First-principles data

- NbVO5 in P4/nmm, at 9 GPa: HSE06 unit-cell edge length a 6.630 Å, lattice parameter c 3.946 Å, calculated density 4.287 g/cm^3, mean NN distance 1.703 Å, distance from niobium to the closest atom in its first coordination shell 1.762 Å, maximum distance from Nb to its first-shell neighbors 1.960 Å
- SrCaS2 in P4/mmm, (001)-plane biaxial strain: +3%: r2SCAN unit-cell edge length a 4.290 Å, lattice parameter c 5.832 Å, calculated density 2.967 g/cm^3, mean NN distance 2.916 Å, distance from strontium to the closest atom in its first coordination shell 2.916 Å, maximum distance from Sr to its first-shell neighbors 3.034 Å